Calculated properties

DFT-HSE06 gives a neutral Mn vacancy (6-fold site) in CaMn7O12 (space group Im-3) (40-atom cell) (remark: not the ground state) an average DOS within approximately ±0.4 eV of the Fermi level of 0.086 states/eV per atom, a spin polarisation near the Fermi level of 100 %, a net spin magnetization integrated over the cell of 47 μB and a largest atomic spin magnetic moment of 3.505 μB. revTPSS gives CS$_3$Sc$_4$ (space group #65) (remark: doubtful: it includes the strain energy of another functional's geometry) a ΔH$_f$ of -1.76 eV/atom. AM05 gives the Ti-Nb-Pt compound Ti$_4$Nb$_3$Pt$_2$ (space group #164) an average DOS within approximately ±0.2 eV of the Fermi level of 0.620 states/eV per atom. DFT (LDA) gives NaCa3Bi2H (space group Immm) a theoretical VBM–CBM gap of 0.84 eV. DFT-r2SCAN gives a neutral Pd-site vacancy in vanadium palladium sulfide (VPdS$_2$) (space group #187) (cell size N$_{atoms}$ = 36) an average DOS within approximately ±0.4 eV of the Fermi level of 0.626 states/eV per atom. DFT-PBEsol gives the Zr-Co-Ga compound ZrCoGa (space group #189) an average DOS within approximately ±0.2 eV of the Fermi level of 0.693 states/eV per atom. DFT-HSE06 predicts that the (11-20) surface of AgInSn (space group R3m) (5.0 Å film) (remark: doubtful: it includes the strain energy of another functional's geometry) has a γ$_{surf}$ of 0.41 J m-2. DFT-HSE06 predicts that the (0 0 1) facet of Ta-Ni-Cu compound TaNi$_6$Cu$_5$ (space group #10) (12.2 Å thick) (remark: doubtful: it includes the strain energy of another functional's geometry) has a γ$_{surf}$ of 1.57 J m-2. DFT-PBEsol predicts that a neutral Ga-on-Sc antisite (17-fold site) in Sc3Cu6Ga5 (space group C2/m) (28-atom cell, from the pure elements) has a formation energy of 2.34 eV. DFT-PBEsol predicts that the (10-10) facet of Sr-Pd-Al compound SrPd$_2$Al (space group #194) (7.5 Å thick) has an average DOS within approximately ±0.2 eV of the Fermi level of 0.496 states/eV per atom. DFT-r2SCAN predicts that the (0 1 0) facet of Cd$_2$Cs$_2$OSe$_2$ (space group #12) (4.3 Å thick) has a γ$_{surf}$ of 0.34 J m-2. DFT-PBEsol predicts that NbCoNiAl (space group F-43m) has an average DOS within approximately ±0.2 eV of the Fermi level of 0.992 states/eV per atom, a ⟨v$_F$⟩ of 2.183 10⁵ m/s, a spin polarisation near the Fermi level of -23.36 %, a polycrystalline shear modulus in the Voigt-Reuss-Hill approximation of 48.61 GPa, an E$_{Hill}$ of 135.1 GPa and an elastic stiffness coefficient c$_{11}$ of 230.4 GPa.